Simulation summary

Within RPBE//r2SCAN+rVV10, the reaction N-H* + AlH3(NEtMe2) → N-AlH2(NEtMe2)* + H2 (first ligand exchange) on AlN(10-10), with one NH2 on each top Al and one H on each top N (0.93 nm² cell) (remark: r2SCAN+rVV10 missed its lab check on barriers; a higher saddle may lie on the way) is found to have a barrier height ΔE‡ referenced to the adsorbed reactant state of 1.06 eV, an energy of the activated complex with the isolated reactants taken as zero of 1.06 eV and a reverse energy barrier from the product state before desorption of 0.93 eV.
Within r2SCAN+rVV10, the etch step H(g) → H (on the site's neighbour Ge), with the surface's Si-Ge parted (the first reaction of H• near the Si-Ge back bond of (*Ge)2SiCl2; once the site has reacted with 1 Cl2) on Si₀.₅Ge₀.₅(100)(2×1) with two Cl per dimer (one on each atom) (near the site: one Ge that starts bonded to Si at 2.37, Si at 2.39, Si at 2.42 and Ge at 2.47 Å, 1.22 nm² cell) (remark: this method missed its lab check on barriers; another bond may react more easily; includes the strain of a crowded layer; one random arrangement of the alloy; semilocal DFT tends to lower or remove radicals' barriers; the saddle may be that of another motion) is found to have a ΔE‡ relative to the adsorbed reactants of 0.03 eV, a transition-state energy minus the sum of the isolated reactant energies of -0.05 eV, a reverse barrier height of 1.06 eV and an overall forward barrier (maximum energy rise between any two states in reaction order) of 0.03 eV.
The ligand transfer F* + AlF(CH3)2 → CH3* + AlF2(CH3), which hands CH3 to a top Si atom (originally bonded to 3 O and 1 F) on α-cristobalite SiO2(101) with 4.9 F per nm² (1.63 nm² cell) was studied in ωB97M-V//r2SCAN+rVV10 with a CCSD(T) cluster correction (remark: r2SCAN+rVV10 missed its lab check on barriers; a higher saddle may lie on the way), where its intrinsic barrier from the adsorbed state equals 0.97 eV, its relative energy of the transition state, with the separated reactants as zero equals 0.40 eV, its reverse activation energy from an intermediate equals 1.72 eV and its highest overall barrier between any state and a later state, with the desorption step counted equals 0.97 eV.
The etch step COF2(g) → COF (on 2 Si) + F (on 1 Si) (COF2 breaking its C-F bond) on clean Si(100) p(2×2) with asymmetric dimers (1.18 nm² cell) was studied in rev-vdW-DF2//r2SCAN+rVV10 (remark: not checked against measurements; the path starts from an adduct; the saddle covers only a later part of the step), where its intrinsic barrier from the adsorbed state equals 0.36 eV and its relative energy of the transition state, with the separated reactants as zero equals -1.09 eV.
Within rev-vdW-DF2//r2SCAN+rVV10, the etch step (*N)SiF3 + HF(g) + HF(g) → *NH + HF(g) + SiF4(g) (HF breaking the last Si-N back bond, with a second HF as the proton's relay; once the site has reacted with 2 HF) on amorphous Si₃N₄ slab bearing 4.3 NH₂ and 4.3 NH per square nanometer of surface (at the Si that starts bonded to F at 1.57, F at 1.58, F at 1.59 and N at 1.68 Å, whose 1.68 Å bond breaks, 1.16 nm² cell) (remark: r2SCAN+rVV10 missed its lab check on barriers; a barrierless path may exist; a higher saddle may lie on the way; a proton is already shared or passed in the adsorbed state; its edge-sharing tetrahedra may be unusually reactive; one patch of a glass that a learned potential made; one site of one small amorphous model; the reference surface relaxed to a lower form; the saddle covers only a later part of the step; the surface is metastable, as it has a lower form) is found to have a ΔE‡ relative to the adsorbed reactants of 1.08 eV.
Within HSE06-D3(BJ)//r2SCAN+rVV10, the reaction SiCl2(g) + Cl* → SiCl3* (insertion in a surface bond) at a surface Si atom on Cl-covered Si(001)-2×1, with one P atom just under the site (2.36 nm² cell) (remark: not checked against measurements; its electronic state is in doubt) is found to have a forward barrier, highest climb from a minimum to a saddle point of 0.17 eV and a reverse activation energy, taken as the largest rise from a minimum to a saddle point of 1.31 eV.
The reaction OH* + MeOH → OMe* + H2O (surface group's replacement) on bixbyite In₂O₃(111) with a bridging hydroxyl coverage of 3.4 OH/nm² (1.78 nm² cell) was studied in r2SCAN+rVV10 (remark: not checked against measurements; the barrier may be largely the molecule's release from another site), where its forward reaction barrier from the adsorbed state equals 0.48 eV, its ΔE‡ measured from the infinitely separated reactants equals -0.73 eV, its reverse activation energy from an intermediate equals 0.27 eV and its energetic span δE, max(Ej − Ei) with state j after state i, desorption included equals 1.16 eV.
The ligand transfer F* + Al(CH3)3 → CH3* + AlF(CH3)2, which hands CH3 to a top Sc atom (originally bonded to 6 F) on hexacoordinate site on the (100) face of ScF₃ (1.62 nm² cell) was studied in rev-vdW-DF2//r2SCAN+rVV10 (remark: r2SCAN+rVV10 missed its lab check on barriers; a higher saddle may lie on the way; a lower path may exist), where its intrinsic barrier from the adsorbed state equals 0.56 eV, its relative energy of the transition state, with the separated reactants as zero equals -0.96 eV, its transition-state energy relative to the adsorbed products equals 0.57 eV and its highest overall barrier between any state and a later state, with the desorption step counted equals 2.06 eV.